Computed values

An In atom (neighbours O at 2.12, 2.12, 2.15, 2.16 and 2.23 Å; nearest metal Zn at 3.19 Å; 3.91 Å from the defect) at an O vacancy holding one H (charge 0; as H on metal; the missing O was bonded to 1 In and 2 Zn; nearest metals Zn at 1.8 Å, In at 1.9 Å, Zn at 2.1 Å, Zn at 2.5 Å and Zn at 3.2 Å) in low-density a-InGaZnO$_4$ (ρ = 5.24 g/cm³) was studied in LAK on r²SCAN geometries (remark: not checked against measurements; a learned potential made the glass; the isotropic part lacks core polarization; this form is never the stable one in HSE06), where its Fermi contact term for ¹¹⁵In equals 56.4 MHz, its ¹¹⁵In hyperfine interaction along the principal axis of weakest coupling equals 54.4 MHz, its ¹¹⁵In hyperfine interaction along the principal axis of second-strongest coupling equals 54.6 MHz and its ¹¹⁵In HFCC (largest-magnitude principal component) equals 60.1 MHz.